First-principles data

* (1 1 0) Ti3RuZn2 surface (P4/mmm, #123), d_slab = 10.9 Å: DFT-HSE06 (remark: doubtful: it includes the strain energy of another functional's geometry) surface energy 2.17 J/m²
* SnGeSi6 (P3m1), neutral O interstitial, 32-atom cell, from the pure elements: r2SCAN+rVV10 defect formation energy -2.95 eV
* Ti6HfCN6 (R3m): DFT-HSE06 energy of formation -1.70 eV per atom
* (1 1 0) B2 GdCu surface, d_slab = 9.7 Å: DFT-r2SCAN surface energy 1.02 J/m²
* LaTlInBiSe4 (P2/m, #10): DFT-PBEsol transverse speed of sound in a polycrystal 1.697 km/s, elastic Debye temperature 182.0 K
* Cd4Al3GaAs4S4 (R3m, #160): r2SCAN+rVV10 (remark: doubtful: it includes the strain energy of another functional's geometry) energy of mixing from CdGaAsS and CdAlAsS in the R3m structure 0.658 meV/atom
* Ti3Ta2Ru4Co (P4mm, #99), neutral titanium vacancy (V_Ti) (next to 4 Co, 4 Ru, 1 Ta and 5 Ti), 40-atom cell, μi = μi(pure element): PET-OMat-S (machine-learned potential) defect formation energy 2.47 eV
* (1 0 0) MnNiP surface (P4/nmm, #129), d_slab = 8.4 Å: DFT-r2SCAN net moment 1.19 μB per atom
* (10-10) TiPd2In surface (P63/mmc, #194), d_slab = 3.8 Å: optPBE-vdW work function 4.65 eV
* Ta3In, (110) slab, thickness ≈ 7 Å, Cd substituted for the outermost In: DFT-r2SCAN density of states within about 0.2 eV of the Fermi level 0.913 states/eV per atom
* (10-10) CoAuCuSn3 surface (P-3m1, #164), d_slab = 7.0 Å: DFT (LDA) work function 4.44 eV
* NaAu3HfTe4 (P-43m, #215), neutral hafnium vacancy (V_Hf), supercell of 36 atoms: SCAN+rVV10 (remark: doubtful: the moment doesn't fit the electron count, so bands are partly filled on this k-mesh) theoretical gap between filled and empty levels 0.000 eV
* (1 0 0) Ti4NbN4 surface (I4/m, #87), d_slab = 6.7 Å: DFT-PBEsol surface energy 2.54 J/m²
* MgIn2Se4 (magnesium indium selenide) (I-4, #82), germanium at the indium position (Ge_In) (site 1 of 2), substitution level 1/10: DD-RSH-CAM theoretical widest gap near the Fermi level 1.479 eV, theoretical gap between filled and empty levels 0.881 eV, net spin moment of the cell 1 μB, largest spin moment on one atom 0.131 μB
* CrZn6 (I4/mmm), Al substituting for Zn (site 1 of 2), 1 in 24: DFT-HSE06 (remark: doubtful: it includes the strain energy of another functional's geometry) substitution energy -0.01 eV
* Ba2Sr2Zn (I4/mmm, #139): DFT-r2SCAN density of states within about 0.2 eV of the Fermi level 1.160 states/eV per atom